Calculations on VRe [#221] with RPA@r2SCAN yield a ΔE_f of -0.38 eV atom⁻¹.
Calculations on CdZn5S5Se [#156] with DFT (PBEsol) yield a ΔE_f of -0.74 eV atom⁻¹.
With DFT (PBEsol), we obtain for Cd6S2Se3Te [Cm] a ΔE_f of -0.53 eV atom⁻¹.
Calculations on Zr2IrPt3Si4 [#115] with DFT (PBEsol) yield a ΔE_f of -1.01 eV atom⁻¹.
With rev-vdW-DF2, we obtain for GeSn2S4Se2 [#12] a ΔE_f of -0.38 eV atom⁻¹.
Calculations on SnReF6 [#148] with vdW-DF (remark: doubtful: it includes the strain energy of another functional's geometry) yield a ΔE_f of -2.40 eV atom⁻¹.
With WC, we obtain for LaBiGeN2O2 [#156] (remark: doubtful: it includes the strain energy of another functional's geometry) a ΔE_f of -0.90 eV atom⁻¹.
Calculations on Ti2Ni7 [#69] with rMS-RPBEl (remark: doubtful: it includes the strain energy of another functional's geometry) yield a ΔE_f of -0.33 eV atom⁻¹.